DFT results

formula & space group & functional & result \\
\hline
triclinic MnGa$_2$Se$_2$S$_2$ & P1, #1 & DFT-r2SCAN & K$_0$ 42 GPa \\
hexagonal CaNi$_3$Ge$_2$ & P6/mmm, #191 & DFT-r2SCAN & Drude plasma energy ħΩ_p 4.92 eV; Fermi velocity v$_F$ (rms) 4.39 ×10⁵ m/s; ρ$_{0λ}$ product 10.3 ×10⁻¹⁶ Ω m²; lowest Drude plasma frequency 3.79 eV; Drude plasma energy (maximum over directions) 6.61 eV; ρλ along the most favorable axis 6.74 ×10⁻¹⁶ Ω m² \\
cubic Fe$_2$In$_2$O$_7$ & Fd-3m, #227 & r2SCAN+U & L* (CIELAB colour) 53; colour parameter a* 2; b* value -9; C* (CIELAB color) 10 \\
La6Sn3O2 & I4/mmm & DFT-r2SCAN & ΔH$_f$ -1.70 eV atom⁻¹ \\
monoclinic Cs$_3$Tm$_{11}$Te$_{18}$ & C2/m, #12 & r2SCAN+rVV10 & ΔH$_f$ -1.65 eV atom⁻¹ \\
orthorhombic YAgNpS$_4$ & Imma, #74 & r2SCAN+rVV10 & shortest Ag–S bond length 2.56 Å; shortest Np–S bond length 2.68 Å; shortest Y–S bond length 2.72 Å \\
rhombohedral Rb$_8$PaO$_6$ & R-3, #148 & r2SCAN+rVV10 & n(O 2p) per atom summed over filled states 5.1; O 2p-band center vs. E$_F$ (occupied states) -1.84 eV \\
monoclinic N$_3$SO$_2$F & Cc, #9 & r2SCAN+rVV10 & E_above_hull 343 meV per atom; cohesive energy 3.94 eV atom⁻¹; calculated density 2.18 g/cm³ \\
hexagonal Ta$_2$Ni$_3$Zn & P6$_3$/mmc, #194 & DFT-r2SCAN & ΔH$_f$ -0.21 eV atom⁻¹ \\
hexagonal Ti$_3$Ir$_2$Ge$_3$ & P-62m, #189 & DFT-r2SCAN & Ti 3d partial density of states at the Fermi level per eV per Ti atom 0.68; Ir 5d partial density of states at the Fermi level per eV per Ir atom 0.27; Ge 4s partial density of states at the Fermi level per eV per Ge atom 0.019; Ge 4p partial density of states at the Fermi level per eV per Ge atom 0.17 \\
SrScNi10 & Pmmm & DFT-r2SCAN & elastic tensor component C$_{44}$ 59.8 GPa; elastic tensor component C$_{55}$ 63.9 GPa; elastic tensor component C$_{66}$ 75.0 GPa \\
Ag4ZnPd3O8 & C2/m & DFT-r2SCAN & total magnetic moment per atom 0.05 μ_B/atom \\
orthorhombic VW$_2$Al & Ama2, #40 & DFT-r2SCAN & volume-normalized absorption cross section of a small nanosphere in water (400–700 nm) 9.5 μm²/μm³; volume-normalized absorption cross section of a small nanosphere in water (700–1350 nm) 3.4 μm²/μm³ \\
Li2CaIn & Fm-3m & DFT-r2SCAN & shortest Li–Ca bond length 3.06 Å; shortest Li–In bond length 3.06 Å \\
tetragonal Y$_2$Pt$_3$CuGe$_4$ & P-4m2, #115 & DFT-r2SCAN & optical dielectric constant (real part, 633 nm) -4.0; imaginary part of the relative permittivity at 633 nm 12 \\
trigonal BaMgCr$_2$O$_8$ & P-3m1, #164 & DFT-r2SCAN & Mg quadrupolar coupling constant C$_Q$ (absolute value) 2.66 MHz; highest Mg NQR frequency 0.798 MHz; EFG V$_{zz}$ (Cr) 1.65 ×10²¹ V/m²; electric field gradient asymmetry η at the chromium nucleus 0.00; Cr quadrupolar coupling constant C$_Q$ (absolute value) 5.97 MHz; highest Cr NQR frequency 2.99 MHz \\
tetragonal Ti$_2$Ni$_3$Zn & P4/mmm, #123 & DFT-r2SCAN & shortest Ti–Ni bond length 2.53 Å; shortest Ni–Zn bond length 2.54 Å \\
orthorhombic MgZnAl$_6$ & Amm2, #38 & DFT-r2SCAN & absorptive part of the interband relative permittivity at 0.5 eV 155; absorptive part of the interband relative permittivity at 0.75 eV 82; absorptive part of the interband relative permittivity at 1 eV 52; absorptive part of the interband relative permittivity at 1.25 eV 28; absorptive part of the interband relative permittivity at 1.5 eV 24; absorptive part of the interband relative permittivity at 2 eV 31 \\
hexagonal CaGaSn & P6$_3$/mmc, #194 & DFT-r2SCAN & unscreened Drude plasma energy 1.70 eV; minimum Drude plasma frequency over polarization directions 1.59 eV; lowest bulk plasmon energy 12.65 eV; total solar absorptance of an opaque surface 47 %; VLT (10 nm film) 14 %; hyperbolic bandwidth 0.00 eV \\
rhombohedral GdInTe$_2$ & R-3m, #166 & r2SCAN+rVV10 & valence-band separation E$_{v1}$ − E$_{v2}$ within the VBM spin channel 1.49 eV \\
triclinic CaS$_2$O$_7$ & P-1, #2 & DFT-r2SCAN & conduction-band effective mass at 12° from [110] 0.54 m_e; electron mass 16° off the ab-plane normal 0.75 m_e; m$_e$* at 21° from a 0.80 m_e \\
monoclinic KNaV$_4$O$_9$·2H$_2$O & C2/c, #15 & r2SCAN+U & shortest O–H bond length 0.97 Å; shortest V–O bond length 1.61 Å; shortest Na–O bond length 2.31 Å; shortest K–O bond length 2.70 Å \\
trigonal Ta$_3$MnGa$_2$C$_2$ & P3m1, #156 & DFT-r2SCAN & shortest Mn–C bond length 2.08 Å; shortest Ta–C bond length 2.14 Å; shortest Mn–Ga bond length 2.66 Å; shortest Ta–Ga bond length 2.80 Å \\
orthorhombic ScZr$_2$Ir$_2$ & Cmcm, #63 & DFT-r2SCAN & elastic tensor component C$_{44}$ 71.1 GPa; elastic tensor component C$_{55}$ 60.5 GPa; elastic tensor component C$_{66}$ 74.6 GPa \\